r2SCAN meta-GGA gives BiTiZr4 in C2/c, #15 an orbital-resolved DOS at EF for Zr 4d (eV⁻¹ per Zr atom) of 1.06, an orbital-resolved DOS at EF for Ti 3d (eV⁻¹ per Ti atom) of 0.73, an orbital-resolved DOS at EF for Bi 6s (eV⁻¹ per Bi atom) of 0.012 and an orbital-resolved DOS at EF for Bi 6p (eV⁻¹ per Bi atom) of 0.26.
r2SCAN meta-GGA predicts that LiY2Ti2O5S2 in Immm has an orbital-resolved DOS at EF for Y 4d (eV⁻¹ per Y atom) of 0.054, an orbital-resolved DOS at EF for Ti 3d (eV⁻¹ per Ti atom) of 0.74, an orbital-resolved DOS at EF for O 2p (eV⁻¹ per O atom) of 0.024 and an orbital-resolved DOS at EF for S 3p (eV⁻¹ per S atom) of 0.011.
r2SCAN meta-GGA gives Sn4In4Mg3 in C2/m, #12 an orbital-resolved DOS at EF for In 5s (eV⁻¹ per In atom) of 0.094, an orbital-resolved DOS at EF for In 5p (eV⁻¹ per In atom) of 0.32, an orbital-resolved DOS at EF for Sn 5s (eV⁻¹ per Sn atom) of 0.063 and an orbital-resolved DOS at EF for Sn 5p (eV⁻¹ per Sn atom) of 0.46.
r2SCAN meta-GGA predicts that RhCa4N in C2/c, #15 has an orbital-resolved DOS at EF for Ca 3d (eV⁻¹ per Ca atom) of 0.26, an orbital-resolved DOS at EF for Rh 4d (eV⁻¹ per Rh atom) of 0.18 and an orbital-resolved DOS at EF for N 2p (eV⁻¹ per N atom) of 0.21.
r2SCAN meta-GGA gives InIr4La2Ge3 in P-4m2, #115 an orbital-resolved DOS at EF for La 5d (eV⁻¹ per La atom) of 0.73, an orbital-resolved DOS at EF for La 4f (eV⁻¹ per La atom) of 0.10, an orbital-resolved DOS at EF for Ir 5d (eV⁻¹ per Ir atom) of 0.51, an orbital-resolved DOS at EF for In 5s (eV⁻¹ per In atom) of 0.058, an orbital-resolved DOS at EF for In 5p (eV⁻¹ per In atom) of 0.51 and an orbital-resolved DOS at EF for Ge 4s (eV⁻¹ per Ge atom) of 0.047.
r2SCAN meta-GGA predicts that Rh2TiSb in I4/mmm has an orbital-resolved DOS at EF for Rh 4d (eV⁻¹ per Rh atom) of 0.50, an orbital-resolved DOS at EF for Ti 3d (eV⁻¹ per Ti atom) of 0.69, an orbital-resolved DOS at EF for Sb 5s (eV⁻¹ per Sb atom) of 0.014 and an orbital-resolved DOS at EF for Sb 5p (eV⁻¹ per Sb atom) of 0.23.
r2SCAN meta-GGA predicts that AlVTa in Amm2, #38 has an orbital-resolved DOS at EF for Ta 5d (eV⁻¹ per Ta atom) of 0.73, an orbital-resolved DOS at EF for V 3d (eV⁻¹ per V atom) of 0.87 and an orbital-resolved DOS at EF for Al 3p (eV⁻¹ per Al atom) of 0.17.
r2SCAN meta-GGA gives NiNbGe2 in P4/nmm, #129 an orbital-resolved DOS at EF for Nb 4d (eV⁻¹ per Nb atom) of 0.70, an orbital-resolved DOS at EF for Ni 3d (eV⁻¹ per Ni atom) of 0.53, an orbital-resolved DOS at EF for Ge 4s (eV⁻¹ per Ge atom) of 0.007 and an orbital-resolved DOS at EF for Ge 4p (eV⁻¹ per Ge atom) of 0.10.
r2SCAN meta-GGA gives HgIn2F2 in I4/mmm an orbital-resolved DOS at EF for Hg 5d (eV⁻¹ per Hg atom) of 0.001, an orbital-resolved DOS at EF for In 5s (eV⁻¹ per In atom) of 0.043, an orbital-resolved DOS at EF for In 5p (eV⁻¹ per In atom) of 0.084 and an orbital-resolved DOS at EF for F 2p (eV⁻¹ per F atom) of 0.011.
r2SCAN meta-GGA predicts that Cu2Zr2Si3 in Cmcm, #63 has an orbital-resolved DOS at EF for Zr 4d (eV⁻¹ per Zr atom) of 0.72, an orbital-resolved DOS at EF for Cu 3d (eV⁻¹ per Cu atom) of 0.067 and an orbital-resolved DOS at EF for Si 3p (eV⁻¹ per Si atom) of 0.10.
r2SCAN meta-GGA predicts that Ni2SiAs in Pbca, #61 has an orbital-resolved DOS at EF for Ni 3d (eV⁻¹ per Ni atom) of 0.38, an orbital-resolved DOS at EF for Si 3p (eV⁻¹ per Si atom) of 0.22, an orbital-resolved DOS at EF for As 4s (eV⁻¹ per As atom) of 0.050 and an orbital-resolved DOS at EF for As 4p (eV⁻¹ per As atom) of 0.28.
r2SCAN meta-GGA predicts that Co2CaGe2 in P4/nmm, #129 has an orbital-resolved DOS at EF for Ca 3d (eV⁻¹ per Ca atom) of 0.33, an orbital-resolved DOS at EF for Co 3d (eV⁻¹ per Co atom) of 0.90, an orbital-resolved DOS at EF for Ge 4s (eV⁻¹ per Ge atom) of 0.040 and an orbital-resolved DOS at EF for Ge 4p (eV⁻¹ per Ge atom) of 0.35.
r2SCAN meta-GGA gives Al4Au3PtCa2 in P-4m2, #115 an orbital-resolved DOS at EF for Ca 3d (eV⁻¹ per Ca atom) of 0.47, an orbital-resolved DOS at EF for Pt 5d (eV⁻¹ per Pt atom) of 0.29, an orbital-resolved DOS at EF for Au 5d (eV⁻¹ per Au atom) of 0.097 and an orbital-resolved DOS at EF for Al 3p (eV⁻¹ per Al atom) of 0.51.
r2SCAN meta-GGA gives IrRuTiSc in F-43m, #216 an orbital-resolved DOS at EF for Sc 3d (eV⁻¹ per Sc atom) of 0.066, an orbital-resolved DOS at EF for Ti 3d (eV⁻¹ per Ti atom) of 0.17, an orbital-resolved DOS at EF for Ru 4d (eV⁻¹ per Ru atom) of 0.083 and an orbital-resolved DOS at EF for Ir 5d (eV⁻¹ per Ir atom) of 0.046.
r2SCAN meta-GGA predicts that Ga3ZnHf2 in Cmmm, #65 has an orbital-resolved DOS at EF for Hf 5d (eV⁻¹ per Hf atom) of 0.65, an orbital-resolved DOS at EF for Zn 3d (eV⁻¹ per Zn atom) of 0.011, an orbital-resolved DOS at EF for Ga 4s (eV⁻¹ per Ga atom) of 0.030 and an orbital-resolved DOS at EF for Ga 4p (eV⁻¹ per Ga atom) of 0.18.
r2SCAN+rVV10 gives Pt2CuTe4 in Cmmm, #65 an orbital-resolved DOS at EF for Cu 3d (eV⁻¹ per Cu atom) of 0.15, an orbital-resolved DOS at EF for Pt 5d (eV⁻¹ per Pt atom) of 0.18, an orbital-resolved DOS at EF for Te 5s (eV⁻¹ per Te atom) of 0.014 and an orbital-resolved DOS at EF for Te 5p (eV⁻¹ per Te atom) of 0.33.
r2SCAN meta-GGA predicts that AlGaYLa in Amm2, #38 has an orbital-resolved DOS at EF for La 5d (eV⁻¹ per La atom) of 0.73, an orbital-resolved DOS at EF for La 4f (eV⁻¹ per La atom) of 0.052, an orbital-resolved DOS at EF for Y 4d (eV⁻¹ per Y atom) of 0.83, an orbital-resolved DOS at EF for Ga 4s (eV⁻¹ per Ga atom) of 0.009, an orbital-resolved DOS at EF for Ga 4p (eV⁻¹ per Ga atom) of 0.41 and an orbital-resolved DOS at EF for Al 3p (eV⁻¹ per Al atom) of 0.34.
r2SCAN+rVV10 gives Ca3RhBi3 in C2/m an orbital-resolved DOS at EF for Ca 3d (eV⁻¹ per Ca atom) of 0.32, an orbital-resolved DOS at EF for Rh 4d (eV⁻¹ per Rh atom) of 0.88, an orbital-resolved DOS at EF for Bi 6s (eV⁻¹ per Bi atom) of 0.030 and an orbital-resolved DOS at EF for Bi 6p (eV⁻¹ per Bi atom) of 0.51.
r2SCAN meta-GGA predicts that AlTa in Cmcm, #63 has an orbital-resolved DOS at EF for Ta 5d (eV⁻¹ per Ta atom) of 0.74 and an orbital-resolved DOS at EF for Al 3p (eV⁻¹ per Al atom) of 0.16.
r2SCAN meta-GGA gives WNbTa6 in Cmmm, #65 an orbital-resolved DOS at EF for Ta 5d (eV⁻¹ per Ta atom) of 1.01, an orbital-resolved DOS at EF for Nb 4d (eV⁻¹ per Nb atom) of 1.04 and an orbital-resolved DOS at EF for W 5d (eV⁻¹ per W atom) of 0.70.
r2SCAN meta-GGA gives AgPt3B in R-3m, #166 an orbital-resolved DOS at EF for Pt 5d (eV⁻¹ per Pt atom) of 0.43, an orbital-resolved DOS at EF for Ag 4d (eV⁻¹ per Ag atom) of 0.11 and an orbital-resolved DOS at EF for B 2p (eV⁻¹ per B atom) of 0.16.
r2SCAN meta-GGA gives MnLaGe3 in P63/mmc, #194 an orbital-resolved DOS at EF for La 5d (eV⁻¹ per La atom) of 0.34, an orbital-resolved DOS at EF for La 4f (eV⁻¹ per La atom) of 0.13, an orbital-resolved DOS at EF for Mn 3d (eV⁻¹ per Mn atom) of 0.51, an orbital-resolved DOS at EF for Ge 4s (eV⁻¹ per Ge atom) of 0.074 and an orbital-resolved DOS at EF for Ge 4p (eV⁻¹ per Ge atom) of 0.27.
r2SCAN meta-GGA predicts that TiNbSn in Cmcm has an orbital-resolved DOS at EF for Ti 3d (eV⁻¹ per Ti atom) of 0.82, an orbital-resolved DOS at EF for Nb 4d (eV⁻¹ per Nb atom) of 0.48, an orbital-resolved DOS at EF for Sn 5s (eV⁻¹ per Sn atom) of 0.007 and an orbital-resolved DOS at EF for Sn 5p (eV⁻¹ per Sn atom) of 0.10.
r2SCAN+rVV10 predicts that Bi4Y5Se in I4/m, #87 has an orbital-resolved DOS at EF for Y 4d (eV⁻¹ per Y atom) of 0.37, an orbital-resolved DOS at EF for Bi 6s (eV⁻¹ per Bi atom) of 0.002, an orbital-resolved DOS at EF for Bi 6p (eV⁻¹ per Bi atom) of 0.074 and an orbital-resolved DOS at EF for Se 4p (eV⁻¹ per Se atom) of 0.032.
r2SCAN+rVV10 predicts that Sn3Te2Se in Immm, #71 has an orbital-resolved DOS at EF for Sn 5s (eV⁻¹ per Sn atom) of 0.001, an orbital-resolved DOS at EF for Sn 5p (eV⁻¹ per Sn atom) of 0.011, an orbital-resolved DOS at EF for Te 5s (eV⁻¹ per Te atom) of 0.002, an orbital-resolved DOS at EF for Te 5p (eV⁻¹ per Te atom) of 0.003 and an orbital-resolved DOS at EF for Se 4p (eV⁻¹ per Se atom) of 0.002.
r2SCAN meta-GGA gives Al2ZnAu2CuSc2 in P-4m2, #115 an orbital-resolved DOS at EF for Sc 3d (eV⁻¹ per Sc atom) of 0.36, an orbital-resolved DOS at EF for Cu 3d (eV⁻¹ per Cu atom) of 0.044, an orbital-resolved DOS at EF for Au 5d (eV⁻¹ per Au atom) of 0.058, an orbital-resolved DOS at EF for Zn 3d (eV⁻¹ per Zn atom) of 0.004 and an orbital-resolved DOS at EF for Al 3p (eV⁻¹ per Al atom) of 0.19.
r2SCAN meta-GGA gives Pt2YCaP2 in P-3m1, #164 an orbital-resolved DOS at EF for Ca 3d (eV⁻¹ per Ca atom) of 0.081, an orbital-resolved DOS at EF for Y 4d (eV⁻¹ per Y atom) of 0.17, an orbital-resolved DOS at EF for Pt 5d (eV⁻¹ per Pt atom) of 0.15 and an orbital-resolved DOS at EF for P 3p (eV⁻¹ per P atom) of 0.18.
r2SCAN meta-GGA gives Sn4Mg3ScSr2 in P-4m2, #115 an orbital-resolved DOS at EF for Sr 4d (eV⁻¹ per Sr atom) of 0.25, an orbital-resolved DOS at EF for Sc 3d (eV⁻¹ per Sc atom) of 0.98, an orbital-resolved DOS at EF for Sn 5s (eV⁻¹ per Sn atom) of 0.032 and an orbital-resolved DOS at EF for Sn 5p (eV⁻¹ per Sn atom) of 0.18.
r2SCAN+rVV10 predicts that Pt2La4I3 in P-3m1, #164 has an orbital-resolved DOS at EF for La 5d (eV⁻¹ per La atom) of 1.08, an orbital-resolved DOS at EF for La 4f (eV⁻¹ per La atom) of 0.13, an orbital-resolved DOS at EF for Pt 5d (eV⁻¹ per Pt atom) of 0.056 and an orbital-resolved DOS at EF for I 5p (eV⁻¹ per I atom) of 0.066.
r2SCAN meta-GGA gives Mn3Cu3S8 in R-3m, #166 an orbital-resolved DOS at EF for Cu 3d (eV⁻¹ per Cu atom) of 0.29, an orbital-resolved DOS at EF for Mn 3d (eV⁻¹ per Mn atom) of 0.32 and an orbital-resolved DOS at EF for S 3p (eV⁻¹ per S atom) of 0.31.
r2SCAN meta-GGA gives Zr3RhPt2Zn2Al in Amm2 an orbital-resolved DOS at EF for Zr 4d (eV⁻¹ per Zr atom) of 0.86, an orbital-resolved DOS at EF for Rh 4d (eV⁻¹ per Rh atom) of 0.44, an orbital-resolved DOS at EF for Pt 5d (eV⁻¹ per Pt atom) of 0.17, an orbital-resolved DOS at EF for Zn 3d (eV⁻¹ per Zn atom) of 0.011 and an orbital-resolved DOS at EF for Al 3p (eV⁻¹ per Al atom) of 0.49.
r2SCAN meta-GGA gives Sc2FePt in P4/mmm an orbital-resolved DOS at EF for Sc 3d (eV⁻¹ per Sc atom) of 0.56, an orbital-resolved DOS at EF for Fe 3d (eV⁻¹ per Fe atom) of 1.76 and an orbital-resolved DOS at EF for Pt 5d (eV⁻¹ per Pt atom) of 0.18.